Calculated properties

DFT-PBEsol run on orthorhombic GaPtSc (No. 62), (010) surface, 8.7 Å film finished: surface energy = 1.71 J/m²
DFT-r2SCAN run on Ca3Ag2 (P4/mbm), (100) surface, 4.0 Å film finished: surface energy = 0.72 J/m²
DFT (LDA) run on rhombohedral Pt2CoRh (No. 166), (11-20) surface, 8.1 Å film (remark: doubtful: it includes the strain energy of another functional's geometry) finished: surface energy = 2.89 J/m²
N12 run on monoclinic PdIrLa2 (No. 11), (010) surface, 8.7 Å film (remark: doubtful: it includes the strain energy of another functional's geometry) finished: surface energy = 1.11 J/m²
DFT-r2SCAN run on tetragonal Co2B (No. 140), (100) surface, 4.9 Å film (remark: doubtful: it includes the strain energy of another functional's geometry) finished: surface energy = 3.41 J/m²
DFT-PBEsol run on orthorhombic CaKClBr2 (No. 63), (100) surface, 8.4 Å film finished: surface energy = 0.35 J/m²
DFT (LDA) run on hexagonal CuMgP (No. 186), (10-10) surface, 13.7 Å film (remark: doubtful: it includes the strain energy of another functional's geometry) finished: surface energy = 1.46 J/m²
DFT-PBEsol run on tetragonal Ga2MoTi2 (No. 127), (101) surface, 12.1 Å film finished: surface energy = 2.24 J/m²
DFT-HSE06 run on rhombohedral Pt3Sc2Mg2 (No. 166), (11-20) surface, 9.1 Å film (remark: doubtful: it includes the strain energy of another functional's geometry) finished: surface energy = 1.31 J/m²
DFT-r2SCAN run on monoclinic Hf2Se3 (No. 15), (010) surface, 5.6 Å film finished: surface energy = 0.75 J/m²
DFT-r2SCAN run on Ti2ZnSn (I4/mmm), (100) surface, 4.0 Å film finished: surface energy = 1.50 J/m²
WC run on rhombohedral GaCuSr2 (No. 160), (11-20) surface, 4.3 Å film (remark: doubtful: it includes the strain energy of another functional's geometry) finished: surface energy = 0.78 J/m²